According to r2SCAN molecular dynamics, the recoil ejection of HfBr2 from the surface of originally bare monoclinic HfO₂(-111) on which O has been replaced by 2 Br at 3.1 per nm² (kick along the outward normal to the group HfBr2 as a whole with ligands that it shared with its neighbours, which has 4 Hf-O and 3 Br-Hf bonds to the surface and whose Hf lies 2.50 Å below the highest atom, 1.31 nm² cell at 0 K, one trajectory after a recoil of 30.62 eV, the departing fragment being the kicked atoms with any ligands that hung on them, less any that have broken away) has a kinetic energy of the departing fragment along the normal (at 312.98 fs) of 2.62 eV.

According to r2SCAN molecular dynamics, the recoil ejection of Cu from the surface of (111) surface of copper, initially bare, with 6.1 hydrogen atoms added per square nanometer (kick along the outward normal to the Cu atom, which has 9 Cu-Cu and 2 Cu-H bonds to the surface and lies 0.94 Å below the highest atom, 0.66 nm² cell at 0 K, one trajectory after a recoil of 5.279 eV, the departing fragment being the kicked atoms with any ligands that hung on them, less any that have broken away) has a kinetic energy of the departing fragment along the normal (at 13.99 fs) of 4.97 eV, a kinetic energy of the departing fragment along the normal (at 27.19 fs) of 4.54 eV, a kinetic energy of the departing fragment along the normal (at 40.39 fs) of 3.86 eV, a kinetic energy of the departing fragment along the normal (at 55.79 fs) of 2.91 eV, a kinetic energy of the departing fragment along the normal (at 73.39 fs) of 1.99 eV and a kinetic energy of the departing fragment along the normal (at 99.79 fs) of 0.86 eV.